According to r2SCAN, GaCo2Ti in Fm-3m (+1.5% biaxial strain in the (001) plane) has a density of 7.926 g/cm³, a mean distance to the nearest neighbour of 2.521 Å, a shortest distance from Co to its first shell of neighbours of 2.521 Å, a longest distance from Co to its first shell of neighbours of 2.521 Å and a strain normal to the (001) plane of -1.432 %.